Calculated properties

| compound | space group | system | functional | remark | result |
|---|---|---|---|---|---|
| Mg2Rh9Ir | P4/mmm | - | r2SCAN | - | Vzz at the Ir nucleus -2.61 ×10²¹ V/m²; η of the EFG at Ir 0.00 |
| Y3ScO6 | No. 36 | Y(i) center | r2SCAN with HSE06 band edges | further charges may be stable | (+3/+2) level relative to the valence band maximum 3.67 eV; (+3/+2) level's depth below the conduction band minimum 1.72 eV; (+2/+1) level's depth below the conduction band minimum 0.92 eV |
| Ca2IrAl3 | P63/mmc | 193Ir Mössbauer spectrum | r2SCAN | - | Mössbauer quadrupole splitting of iridium -1.77 mm/s; Vzz at the Ir nucleus -11.5 ×10²¹ V/m²; η of the EFG at Ir 0.00 |
| 1T-platinum disulfide | - | Mn(Pt) center, in the growth that favours it most | r2SCAN+rVV10 with HSE06 band edges | - | formation energy at the VBM for charge state 0 0.38 eV; formation energy at the VBM for charge state -1 1.28 eV |